Calculated properties

With rVV10, we obtain for SrAs2S6 (space group P-31m) (remark: doubtful: the gap is so narrow that the bands may be inverted) an effective mass of electrons of 0.44 m₀.
With optPBE-vdW, we obtain for V2Co2RhPt (space group Pm) a calculated E_gap of 0.00 eV.
Calculations on the (110) face of Cr3 V1 W2 (space group P4/mmm) (8.4 Å thick layer) with DFT-r2SCAN yield a vacuum work function of 4.86 eV.
With DFT-PBEsol, we obtain for the (110) face of Ag5 Sc4 Zr1 (space group P4/mmm) (4.7 Å thick layer) a γ_surf of 1.33 J m⁻².
Calculations on P1 Se1 Ti1 (space group Immm) with DFT-HSE06 yield a mean density of states in a window of roughly ±0.2 eV centred on EF of 0.134 states/eV per atom.
Calculations on the (110) face of Ag1 Hf1 In1 S3 (space group Cmcm) (10.5 Å thick layer) with MS0 yield an E_vac − E_VBM of 5.29 eV.
Calculations on Hf2WTiC4 (space group R3m) with BLYP yield a mean density of states in a window of roughly ±0.4 eV centred on EF of 0.262 states/eV per atom.
Calculations on a neutral vacant Mo site (Va_Mo) (next to 3 S and 3 Se) in ordered MoS₀.₅SeTe₀.₅ (space group P3m1) (relative to the pure elements, supercell of 24 atoms) with rev-vdW-DF2 yield a formation energy E_f of 5.50 eV.
Calculations on Mg2 Pd3 Pt1 (space group Cmmm) with DFT-PBEsol yield a V/N of 15.2 Å³ per atom.
Calculations on an Au atom occupying a Co lattice site (Au_Co) in Co1 Mn1 Ni1 Pd1 (space group P4₂/mmc) (substituted fraction x = 1/8) with DFT-PBEsol yield a substitutional energy of -0.24 eV.
With DFT-r2SCAN, we obtain for neutral Al on the Ag site (Al_Ag) in Ag1 Al1 Co1 Ti1 (space group P4mm) (32-atom host supercell) an average outward movement of the atoms coordinating the defect site of 0.004 Å and a largest displacement of a host atom of 0.068 Å.
Calculations on the (100) surface of In2PAs (space group Pmn21) (6.3 Å film) with DFT (LDA) yield a conduction band minimum below the vacuum level of 4.68 eV.
Calculations on a N atom occupying a C lattice site (N_C) in Al1 C2 Ru1 Zr4 (space group P-6m2) (substituted fraction x = 1/8) with DFT-HSE06 (remark: doubtful: the cells may differ in a second way, such as a distortion that only some of them made, so their differences needn't come from the stated change) yield a substitutional energy of -1.95 eV.
Calculations on an Al atom occupying a Pt lattice site (Al_Pt) in Pt1 Ru1 (space group P4/nmm) (substituted fraction x = 1/16) with vdW-DF3-opt2 yield a mean density of states in a window of roughly ±0.4 eV centred on EF of 0.914 states/eV per atom.
Calculations on the (11-20) face of Al1 As1 C2 Mn4 (space group P-6m2) (4.4 Å thick layer) with HISS yield a mean density of states in a window of roughly ±0.2 eV centred on EF of 0.357 states/eV per atom, a spin polarization near EF of 16.96 % and a largest local magnetic moment (spin contribution) of 3.408 Bohr magnetons.
With DFT-r2SCAN, we obtain for a neutral F interstitial (Fᵢ) in ordered CsMg₀.₅Cd₀.₅P (space group P-4m2) (relative to the pure elements, supercell of 24 atoms) a formation energy E_f of -3.57 eV.
Calculations on the (100) face of Ge2 Nb3 (space group P4/mbm) (6.8 Å thick layer) with DFT-PBEsol yield a vacuum work function of 4.35 eV.
With DD-PBE0, we obtain for a Nb atom occupying a Ta lattice site (Nb_Ta) in silver tantalate (AgTaO₃) (space group R-3c) (substituted fraction x = 1/8) a calculated width of the largest electronic gap close to EF of 2.953 eV and a calculated energy gap between occupied and unoccupied states of 2.953 eV.
With WC, we obtain for an In atom occupying an Al lattice site (In_Al) in Al1 Sn1 V6 (space group Pm-3) (substituted fraction x = 1/4) (remark: doubtful: it includes the strain energy of another functional's geometry) a substitutional energy of 1.01 eV.
With DFT-HSE06, we obtain for a (110) slab of Ge1 Pt1 Ru3 Si3 (approximately 11 Å thick, with Ga on the outermost Si sites) a vacuum work function of 4.78 eV.
Calculations on the (010) surface of CuAl2Se3I (space group Cm) (9.7 Å film) with DFT-PBEsol (remark: doubtful: this method may have relaxed the cell to another structure than the given one) yield a conduction band minimum below the vacuum level of 4.69 eV.
Calculations on a neutral Ag-on-Ga antisite in Ba4Ag2Ga (space group R-3m) (28-atom cell) with r2SCAN+SOC yield a mean density of states in a window of roughly ±0.4 eV centred on EF of 0.774 states/eV per atom.
With DFT-HSE06, we obtain for neutral Ga on the As site (Ga_As) (site 1 of 6) in Al1 As6 Ga6 Sb1 (space group R3m) (relative to the pure elements, supercell of 42 atoms) (remark: doubtful: it includes the strain energy of another functional's geometry) a formation energy E_f of 2.31 eV.
With DFT-PBEsol, we obtain for the (100) surface of ScTiTaO6 (space group P42nm) (4.7 Å film) a calculated lowest direct bandgap of 3.421 eV.
With DFT-r2SCAN, we obtain for the (110) surface of TiFe2Al (space group Fm-3m) (8.1 Å film) (remark: doubtful) a vacuum work function of 4.53 eV.
With DFT-PBEsol, we obtain for a Ga atom occupying a Si lattice site (Ga_Si) in Au1 Pd1 Si2 Sr1 (space group I-4m2) (substituted fraction x = 1/10) a mean density of states in a window of roughly ±0.4 eV centred on EF of 0.446 states/eV per atom.
With DFT-HSE06, we obtain for a neutral Zn vacancy (5-fold site) in Sr2Zn3Ga4Si (space group P-4m2) (30-atom cell, from the pure elements) (remark: doubtful: it includes the strain energy of another functional's geometry) a formation energy E_f of 1.07 eV.
With DFT-r2SCAN, we obtain for a (001) film of CaLaSi2 (about 13 Å thick (on the ordered crystal's own axes), with Sn for the outermost Si) a vacuum work function of 3.92 eV.
With HISS, we obtain for the (11-20) face of Al2 In1 P1 Sb2 (space group P3m1) (4.3 Å thick layer) a calculated E_gap of 2.45 eV.
With LAK, we obtain for Br2 Cl1 I1 Pd1 Rb2 (space group Amm2) an effective mass of electrons of 0.80 m₀.
Calculations on Ag3 F8 V1 (space group C222) with DFT-PBEsol yield a mean density of states in a window of roughly ±0.4 eV centred on EF of 0.519 states/eV per atom.
Calculations on As1 Ga1 In2 P2 (space group P-3m1) with mBEEF yield a mean density of states in a window of roughly ±0.4 eV centred on EF of 0.421 states/eV per atom.